First-principles data

Q: What does r2SCAN on r2SCAN+rVV10 geometries give for a C atom (in C2H6Al; bonded to 3 H and Al; one of 2 alike) of the adsorbed product of the step O-H* + AlMe3 → O-AlMe2* + CH4 on amorphous InGaZnO4 with 6.9 OH per nm² (coverage 0.86 per nm²) (remark: one small patch, and a learned potential made the glass; the surface is metastable, as it has a lower form; the product may have lower forms)?
A: The C Bader charge (ground state) is -0.74 e, the net Bader charge of the core-ionized carbon atom, core-hole charge included is -1.32 e, the adsorbate Bader electron gain in the core-hole state (overstates charge transfer) is 0.10 and the range (max − min) of C 1s shifts over like atoms in the initial-state approximation is 0.14 eV.

Task: estimate the r2SCAN on r2SCAN+rVV10 geometries result for a C atom (bonded to 2 H and 2 C; one of 2 alike) of intact adsorbed BuNH2 on pristine TiN (100) facet (adsorbed at an areal density of 0.86/nm²) (remark: the hole is probably overscreened in this small cell).
Answer: net Bader charge of the core-ionized carbon atom, core-hole charge included -1.10 e and adsorbate Bader electron gain in the core-hole state (overstates charge transfer) 0.61

Q: What does r2SCAN on r2SCAN+rVV10 geometries give for a C atom (bonded to 3 H and C; one of 3 alike) of gaseous (tert-butyl)arsine (AsH2(tBu)) (free gas-phase molecule)?
A: The C Bader charge (ground state) is -0.04 e, the net Bader charge of the core-ionized carbon atom, core-hole charge included is -1.13 e and the range (max − min) of C 1s shifts over like atoms in the initial-state approximation is 0.07 eV.

Task: estimate the r2SCAN on r2SCAN+rVV10 geometries result for a C atom (bonded to 3 C) of intact adsorbed Pt(MeCp)Me3 on clean Si(100)-p(2×2) surface with asymmetric dimers (adsorbed at an areal density of 0.85/nm²) (remark: partly dissociated, with a bond stretched by over 18%; at best metastable, as a reacted form is lower).
Answer: C Bader charge (ground state) -0.09 e

Task: estimate the r2SCAN on r2SCAN+rVV10 geometries result for a C atom (bonded to H, 2 C and Ru, and to Ti of the surface; C-C 1.49 Å, C-Ru 2.23 Å, C-surface Ti 2.39 Å) of intact adsorbed RuCp2 on bare C54-TiSi2(001) (coverage 0.64 per nm²) (remark: the thin slab distorts; the surface is metastable, as it has a lower form; partly dissociated, with a bond stretched by over 18%).
Answer: C Bader charge (ground state) -0.28 e, net Bader charge of the core-ionized carbon atom, core-hole charge included -1.14 e and adsorbate Bader electron gain in the core-hole state (overstates charge transfer) 0.66

Task: estimate the r2SCAN on r2SCAN+rVV10 geometries result for a C atom (in C2H5S; bonded to 3 H and C) of the adsorbed product of the step OH* + EtSH → SEt* + H2O on hydroxylated wurtzite ZnO(0001) surface with 5.6 OH per nm² in bridge sites (adsorbed at an areal density of 0.92/nm²) (remark: the slab has an unscreened polarization field; the product may have lower forms).
Answer: C Bader charge (ground state) 0.08 e, net Bader charge of the core-ionized carbon atom, core-hole charge included -1.10 e and adsorbate Bader electron gain in the core-hole state (overstates charge transfer) 0.18

Task: estimate the r2SCAN on r2SCAN+rVV10 geometries result for a C atom (bonded to 3 H and C; one of 2 alike) of intact adsorbed acetylacetone (enol) on clean Co(0001) (adsorbed at an areal density of 1.19/nm²).
Answer: C Bader charge (ground state) -0.01 e, net Bader charge of the core-ionized carbon atom, core-hole charge included -1.12 e, adsorbate Bader electron gain in the core-hole state (overstates charge transfer) 0.62 and range (max − min) of C 1s shifts over like atoms in the initial-state approximation 0.19 eV

Q: What does r2SCAN on r2SCAN+rVV10 geometries give for a C atom (bonded to O and 2 C, and to O of the surface) of intact adsorbed acetylacetone (enol) on Ir(111), with a quarter layer of O in fcc hollows (2×2) (coverage 0.98 per nm²) (remark: a bond of the surface opens)?
A: The C Bader charge (ground state) is 1.01 e, the net Bader charge of the core-ionized carbon atom, core-hole charge included is -0.05 e and the adsorbate Bader electron gain in the core-hole state (overstates charge transfer) is 1.10.

Q: What does r2SCAN on r2SCAN+rVV10 geometries give for a C atom (bonded to 3 H and N; one of 8 alike) of intact adsorbed Ta(NMe2)5 on bare Ru(0001) (coverage 0.99 per nm²) (remark: at best metastable, as a reacted form is lower)?
A: The C Bader charge (ground state) is 0.32 e, the net Bader charge of the core-ionized carbon atom, core-hole charge included is -0.80 e, the adsorbate Bader electron gain in the core-hole state (overstates charge transfer) is 0.66 and the range (max − min) of C 1s shifts over like atoms in the initial-state approximation is 0.44 eV.

Q: What does r2SCAN on r2SCAN+rVV10 geometries give for a C atom (in C2H3O2; bonded to 2 O and C) of reacted acetic acid (split into C2H3O2 (on Hf) and H (on O)) on hydroxylated m-HfO$_{2}$(-111) with 2.3 terminal OH, 2.3 bridging OH and 2.3 H$_{2}$O per nm² (adsorbed at an areal density of 0.76/nm²) (remark: other products may be lower)?
A: The C Bader charge (ground state) is 1.65 e.

Task: estimate the r2SCAN on r2SCAN+rVV10 geometries result for a C atom (in C6H13S; bonded to 3 H and C) of reacted HexSH (split into C6H13S (on Mo) and H (on Mo)) on 0.5 ML O(3-fold hollow)/Mo(110)-(2×1) (adsorbed at an areal density of 0.89/nm²) (remark: other products may be lower; the hole is probably overscreened in this small cell).
Answer: net Bader charge of the core-ionized carbon atom, core-hole charge included -1.12 e and adsorbate Bader electron gain in the core-hole state (overstates charge transfer) 0.27

Task: estimate the r2SCAN on r2SCAN+rVV10 geometries result for a C atom (bonded to 3 H and C) of intact adsorbed EtI on clean Cu(111) (adsorbed at an areal density of 1.14/nm²).
Answer: C Bader charge (ground state) -0.04 e, net Bader charge of the core-ionized carbon atom, core-hole charge included -1.11 e and adsorbate Bader electron gain in the core-hole state (overstates charge transfer) 0.56

Q: What does r2SCAN on r2SCAN+rVV10 geometries give for a C atom (in a molecule with no bond to the surface; bonded to 3 H and N; one of 8 alike) of intact adsorbed Mo(NMe2)4 on amorphous SiO$_{2}$ with a surface OH density of 4.1 nm⁻² (adsorbed at an areal density of 0.69/nm²) (remark: one small patch, and a learned potential made the glass; the surface is metastable, as it has a lower form; at best metastable, as a reacted form is lower)?
A: The C Bader charge (ground state) is 0.33 e, the net Bader charge of the core-ionized carbon atom, core-hole charge included is -0.77 e, the adsorbate Bader electron gain in the core-hole state (overstates charge transfer) is 0.06 and the range (max − min) of C 1s shifts over like atoms in the initial-state approximation is 0.37 eV.

Q: What does r2SCAN on r2SCAN+rVV10 geometries give for a C atom (bonded to 3 H and N) of intact adsorbed HNEtMe on amorphous Al$_{2}$O$_{3}$ with a surface OH density of 7.2 nm⁻² (adsorbed at an areal density of 0.90/nm²) (remark: one small patch, and a learned potential made the glass; the surface is metastable, as it has a lower form)?
A: The C Bader charge (ground state) is 0.27 e, the net Bader charge of the core-ionized carbon atom, core-hole charge included is -0.78 e and the adsorbate Bader electron gain in the core-hole state (overstates charge transfer) is 0.09.

Q: What does r2SCAN give for a C–C defect pair (C$_{Si}$–C$_{N}$) in β-N$_{4}$Si$_{3}$ (charge +3, on the N site with 3 Si at 1.73 to 1.74 Å, atom: C with 2 N at 1.35 to 1.36 Å and 1 C at 1.46 Å, part of the defect)?
A: The net Bader charge on C in the ground state is 1.19 e.

Task: estimate the r2SCAN result for a C–Al defect pair (C$_{O}$–Al$_{Zr}$) in ordered Hf$_{0.5}$Zr$_{0.5}$O$_{2}$ in Pc, monoclinic (polar orthorhombic phase, Hf and Zr in alternate (001) planes, charge +3, on the O site with 2 Zr at 2.04 to 2.16 Å and 1 Hf at 2.13 Å, atom: C with 2 O at 1.29 to 1.31 Å and 1 Al at 1.96 Å, part of the defect).
Answer: net Bader charge on C in the ground state 1.04 e

Q: What does r2SCAN on r2SCAN+rVV10 geometries give for a C atom (in C2H6Al; bonded to 3 H and Al) of reacted AlMe2Cl (split into C2H6Al (on Ru) and Cl (on Al and Ru)) on bare RuAl(110) (coverage 1.00 per nm²) (remark: other products may be lower)?
A: The C Bader charge (ground state) is -0.74 e, the net Bader charge of the core-ionized carbon atom, core-hole charge included is -1.35 e and the adsorbate Bader electron gain in the core-hole state (overstates charge transfer) is 0.62.

Task: estimate the r2SCAN on r2SCAN+rVV10 geometries result for a C atom (in CH3; bonded to 3 H, and to 3 W of the surface; one of 2 alike) of reacted GaMe3 (split into CH3Ga (on W) and 2 × CH3 (on W)) on clean W(110) (adsorbed at an areal density of 0.88/nm²) (remark: other products may be lower).
Answer: C Bader charge (ground state) -0.62 e, net Bader charge of the core-ionized carbon atom, core-hole charge included -1.32 e, adsorbate Bader electron gain in the core-hole state (overstates charge transfer) 0.67 and range (max − min) of C 1s shifts over like atoms in the initial-state approximation 0.08 eV

Task: estimate the r2SCAN on r2SCAN+rVV10 geometries result for a C atom (in C3H9Si; bonded to 3 H and Si; one of 3 alike) of reacted SiMe3Cl (split into C3H9Si (on Pt) and Cl (on Pt)) on bare Pt(111) (coverage 0.94 per nm²) (remark: other products may be lower).
Answer: C Bader charge (ground state) -0.75 e, net Bader charge of the core-ionized carbon atom, core-hole charge included -1.40 e and adsorbate Bader electron gain in the core-hole state (overstates charge transfer) 0.42

Task: estimate the r2SCAN result for a vacancy–C defect pair (V$_{As}$–C$_{As}$) in zinc-blende AsGa in F-43m, cubic (charge 0, atom: C with 4 Ga at 1.98 to 2.07 Å, part of the defect).
Answer: net Bader charge on C in the ground state -1.25 e

Task: estimate the r2SCAN on r2SCAN+rVV10 geometries result for a C atom (in C6H6N; bonded to H and 2 C; one of 5 alike) of the adsorbed product of the step OH* + aniline → NHPh* + H2O on hydroxylated β-Ga$_{2}$O$_{3}$(010) at a terminal OH coverage of 5.8 nm⁻² and a bridging OH coverage of 5.8 nm⁻² (adsorbed at an areal density of 0.73/nm²) (remark: the product may have lower forms).
Answer: C Bader charge (ground state) 0.00 e, net Bader charge of the core-ionized carbon atom, core-hole charge included -1.26 e, adsorbate Bader electron gain in the core-hole state (overstates charge transfer) 0.14 and range (max − min) of C 1s shifts over like atoms in the initial-state approximation 0.23 eV

Q: What does r2SCAN on r2SCAN+rVV10 geometries give for a C atom (bonded to 3 H and N; one of 2 alike) of gaseous (3-dimethylaminopropyl)dimethylindium (InMe2(dmp)) (free gas-phase molecule)?
A: The C Bader charge (ground state) is 0.35 e and the net Bader charge of the core-ionized carbon atom, core-hole charge included is -0.79 e.

Task: estimate the r2SCAN on r2SCAN+rVV10 geometries result for a C atom (bonded to 3 H and O) of intact adsorbed MeOH on pristine AlN (10-10) facet (adsorbed at an areal density of 1.08/nm²) (remark: at best metastable, as a reacted form is lower).
Answer: C Bader charge (ground state) 0.40 e, net Bader charge of the core-ionized carbon atom, core-hole charge included -0.65 e and adsorbate Bader electron gain in the core-hole state (overstates charge transfer) 0.22

Task: estimate the r2SCAN on r2SCAN+rVV10 geometries result for a C atom (bonded to 3 C and Mn) of gaseous tricarbonyl(methylcyclopentadienyl)manganese (Mn(MeCp)(CO)3) (free gas-phase molecule).
Answer: C Bader charge (ground state) -0.17 e and net Bader charge of the core-ionized carbon atom, core-hole charge included -1.23 e